Li_Nb substitutional defect in amorphous NbN (mean over sites) was studied in r²SCAN (remark: not checked against measurements; a learned potential made the glass; some hops end in hardly any well; only 2 sites gave a value; sites were chosen for an easy hop of the host's atom), where its migration barrier into a neighboring Nb vacancy equals 0.39 eV and its E_a(vacancy hop) − E_a(Nb self-hop), from barrier difference minus vacancy binding equals -1.85 eV.